Calculated properties

tetragonal PdMgSrGe2 (space group I-4m2, #119); PET-MAD-S 1.6 (machine-learned potential); elastic tensor component C44: 47.04 GPa; VRH Poisson's ratio: 0.263; longitudinal sound speed in the polycrystalline material: 4.452 km s⁻¹; S-wave velocity of the polycrystalline material: 2.525 km s⁻¹; θD from elastic constants: 303.6 K